Calculated properties

monoclinic Li₂MnF₅ (#15) / hybrid DFT (HSE06) / high-frequency dielectric constant: 2.21 / refr. index: 1.49 / refractive index anisotropy (Δn): 0.054 / R (below Eg): 0.038 / electronic contribution to the polarizability: 5.74 Å³ per formula unit
orthorhombic KLi₂As (#59) / hybrid DFT (HSE06) / high-frequency dielectric constant: 5.43 / refr. index: 2.33 / refractive index anisotropy (Δn): 0.075 / R (below Eg): 0.159 / electronic contribution to the polarizability: 13.2 Å³ per formula unit
cubic Sr₂RhTaO₆ (#225) / DFT (r2SCAN) (remark: has imaginary modes) / high-frequency dielectric constant: 5.56 / refr. index: 2.36 / refractive index anisotropy (Δn): 0.000 / R (below Eg): 0.164 / electronic contribution to the polarizability: 18.1 Å³ per formula unit / max. polar LO freq.: 791 cm⁻¹
orthorhombic RbAsO₂ (#57) / DFT (r2SCAN) / high-frequency dielectric constant: 2.96 / lattice contribution to the static dielectric constant: 3.57 / refr. index: 1.72 / refractive index anisotropy (Δn): 0.170 / R (below Eg): 0.070 / electronic contribution to the polarizability: 7.51 Å³ per formula unit
orthorhombic HgZn₃Se₄ (#31) / r2SCAN and r2SCAN+rVV10 / high-frequency dielectric constant: 7.17 / lattice contribution to the static dielectric constant: 4.08 / refr. index: 2.68 / refractive index anisotropy (Δn): 0.040 / R (below Eg): 0.208 / electronic contribution to the polarizability: 30.7 Å³ per formula unit
monoclinic MgV₄O₈ (#6) / hybrid DFT (HSE06) / high-frequency dielectric constant: 5.79 / refr. index: 2.41 / refractive index anisotropy (Δn): 0.449 / R (below Eg): 0.170 / electronic contribution to the polarizability: 20.2 Å³ per formula unit
monoclinic K₂PaF₇ (#15) / DFT (r2SCAN) / high-frequency dielectric constant: 2.37 / lattice contribution to the static dielectric constant: 8.91 / refr. index: 1.54 / refractive index anisotropy (Δn): 0.029 / R (below Eg): 0.045 / electronic contribution to the polarizability: 11.4 Å³ per formula unit
monoclinic Ga₂TiF₈ (#12) / r2SCAN+U / high-frequency dielectric constant: 2.96 / lattice contribution to the static dielectric constant: 10.0 / refr. index: 1.72 / refractive index anisotropy (Δn): 0.200 / R (below Eg): 0.070 / electronic contribution to the polarizability: 13.8 Å³ per formula unit